At the r²SCAN+U level, Ni2O4Pd [Cmmm, No. 65] (absolute temperature 600 K) shows an a-axis lattice thermal conductivity of 5.6 W/(m K), a κ_ph ∥ b of 5.3 W/(m K) and a LTC along the c-axis of 13 W/(m K).

According to r²SCAN, Cu4La4O4SSe3 [P4mm, No. 99] has a nearest-neighbour Cu–S distance of 2.37 angstrom, a nearest-neighbour La–O distance of 2.37 angstrom and a nearest-neighbour Cu–Se distance of 2.52 angstrom.

At the r²SCAN+SOC level, free carriers (electrons) in Cu2HgS3SiTe [Cm, No. 8] (remark: The undoped crystal's own electrons and holes change the coefficient by 10 μV/K or more up to 10¹⁸ per cm³ at 600 K and up to 10¹⁹ at 900 K, and the second set's often at heavier doping and lower temperature too. Those values hang on the gap, and on giving electrons and holes the same relaxation time. r2SCAN usually makes a gap too narrow. HSE06 gives these bands a gap of 1.21 eV) shows a thermoelectric power at 900 K and a carrier density of 1e+18 cm⁻³ of -218 μV/K, a thermoelectric power at 900 K and a carrier density of 1e+19 cm⁻³ of -284 μV/K and a thermoelectric power at 900 K and a carrier density of 1e+20 cm⁻³ of -162 μV/K.

According to r²SCAN, B2O6RbSb [Cc, No. 9] has a largest linear electro-optic coefficient of 0.80 pm/V, a (n³r)_max of 3.72 pm/V and a largest electro-optic n³r normalised to the permittivity along the field of 0.55 pm/V.

According to r²SCAN, SrGa2O4 (strontium gallate) [P21/c, No. 14] has a nearest-neighbour Ga–O distance of 1.82 angstrom and a nearest-neighbour Sr–O distance of 2.41 angstrom.

At the r²SCAN and r²SCAN+rVV10 level, C8H16Ba2O14 [P-1] shows a static dielectric constant of 5.

At the r²SCAN+U level, CoGeIn2O6 [R3, No. 146] shows a per-axis rms displacement of Co atoms from equilibrium at 298 K of 0.071 angstrom, a per-axis rms displacement of In atoms from equilibrium at 298 K of 0.064 angstrom, a per-axis rms displacement of Ge atoms from equilibrium at 298 K of 0.059 angstrom and a per-axis rms displacement of O atoms from equilibrium at 298 K of 0.073 angstrom.

At the r²SCAN+U level, ZnFeP2O7 [P-1] shows a heat of formation of -2.2 eV per atom.

At the r²SCAN+U level, SrFeAlO4 [I-4] shows an ω_max of 842 cm-1, a highest Γ-point LO phonon wavenumber of 842 cm-1, a mean phonon frequency of 371 cm-1, a Debye temperature from the mean phonon frequency of 712 K, a maximum phonon gap width Δω_max of 110 cm-1 and a vibrational energy at 0 K of 69.0 meV atom⁻¹.

According to r²SCAN+SOC, Zn2SnGeN4 [I-4] (remark: The undoped crystal's own electrons and holes change the coefficient by 10 μV/K or more up to 10¹⁸ per cm³ at 900 K, and the second set's often at heavier doping and lower temperature too. Those values hang on the gap, and on giving electrons and holes the same relaxation time. r2SCAN usually makes a gap too narrow. HSE06 gives these bands a gap of 2.03 eV) has a σ_aa/τ at zero doping and T = 900 K of 0.0089 ×10¹⁸ per Ω m s and an intrinsic σ/τ along c at 900 K of 0.0092 ×10¹⁸ per Ω m s.

According to r²SCAN, CaMg2N2 (calcium magnesium nitride) [P-3m1, No. 164] has a Ca phonon band center of 211 cm-1, a Mg phonon band center of 339 cm-1 and a N phonon band center of 432 cm-1.

At the HSE06+SOC level, electrons in Bi7O5F11 [C2] shows a largest ratio of power factor to scattering time at 300 K of 5.4 ×10¹⁰ W/(m K² s), a largest ratio of power factor to scattering time at 600 K of 9.8 ×10¹⁰ W/(m K² s) and a largest ratio of power factor to scattering time at 900 K of 12 ×10¹⁰ W/(m K² s).